First-principles data

Q: What does r²SCAN give for AlGaInSb₃ [#156]?
A: The stiffness matrix element C33 is 97.94 GPa, the stiffness matrix element C44 is 25.44 GPa, the νH is 0.264, the Vickers hardness (empirical model) is 4.255 GPa, the polycrystalline longitudinal sound velocity is 4.144 km s⁻¹ and the isotropic aggregate VS is 2.345 km s⁻¹.